* rubidium oxide (Rb2O) in No. 194: PBE0 (remark: doubtful: it includes the strain energy of another functional's geometry) E − E(Fm-3m) 24.87 meV per atom
* vacancy-ordered double perovskite cesium hafnium bromide in No. 225, relaxed from I4/m: PET-OMAD-S (machine-learned potential) E − E(Fm-3m) 0.04 meV per atom
* Sr2AuAs in No. 160: HSE06 (remark: doubtful: it includes the strain energy of another functional's geometry) E − E(Fm-3m) 66.76 meV per atom
* Mg2Ge in P-62m: PET-OMAD-S (machine-learned potential) E − E(Fm-3m) 46.84 meV per atom
* Cu3Al in No. 139: LDA (VWN) (remark: doubtful: it includes the strain energy of another functional's geometry) E − E(Fm-3m) -20.78 meV per atom
* lithium oxide (Li2O) in No. 136, relaxed from P42/mnm: PBEsol E − E(Fm-3m) 63.28 meV per atom
* zirconium monogermanide (ZrGe) in No. 216: RPA@r²SCAN E − E(Fm-3m) 1040 meV per atom
* Y2ZnAl in No. 38: WC (remark: doubtful: it includes the strain energy of another functional's geometry) E − E(Fm-3m) 42.99 meV per atom
* Au2Si in No. 36: optB88-vdW (remark: doubtful: it includes the strain energy of another functional's geometry) E − E(Fm-3m) 14.32 meV per atom
* Sr2AuSb in No. 123: PBEsol+D3(BJ) (remark: doubtful: it includes the strain energy of another functional's geometry) E − E(Fm-3m) 75.47 meV per atom
* Ba2AuAs in No. 166: SCAN (remark: doubtful: it includes the strain energy of another functional's geometry) E − E(Fm-3m) 40.12 meV per atom
* HfGe in No. 63: HSE06 (remark: doubtful: it includes the strain energy of another functional's geometry) E − E(Fm-3m) -18.40 meV per atom
* PtNiAl2 in No. 123: TPSS (remark: doubtful: it includes the strain energy of another functional's geometry) E − E(Fm-3m) 22.02 meV per atom
* MgNi2In in No. 194: HSE03 (remark: doubtful: it includes the strain energy of another functional's geometry) E − E(Fm-3m) 64.37 meV per atom
* Ba2AuSb in No. 123: HSE06 (remark: doubtful: it includes the strain energy of another functional's geometry) E − E(Fm-3m) 100.2 meV per atom
* Sr2AuP in R3m: PBEsol+D3(BJ) E − E(Fm-3m) 151.9 meV per atom